DFT results

## AlNi2Pd (P4/mmm, no. 123)
HISS results
remark: doubtful: the cell isn't fully relaxed
computed band gap: 0.0 eV

## ordered Mg0.5Zn0.5O (P3m1, no. 156), +3% uniaxial strain along [0001]
PBEsol on HSE06 bands + SOC results
electron mobility at 300 K (mean over directions): 215.1 cm²/(V s)
electron mobility at 300 K (along the stress): 188.0 cm²/(V s)
electron mobility at 300 K (across the stress, on average): 228.7 cm²/(V s)